Simulation summary

Formula & Symmetry & Functional & Remark & Mixing enthalpy with respect to C2/c TaPO$_{5}$ and C2/c TaAsO$_{5}$ [meV per atom] \\
\hline
AsO$_{10}$PTa$_{2}$ & C2 & PBE & doubtful: it includes the strain energy of another functional's geometry & 4.946 \\